According to DD-RSH-CAM, Cr replacing Ta (Cr_Ta) in B-O5Ta2 has a shortest Cr–O separation, defect charge +1 of 1.88 Å and a chromium displacement from the lattice site in the +1 charge state of 0.21 Å.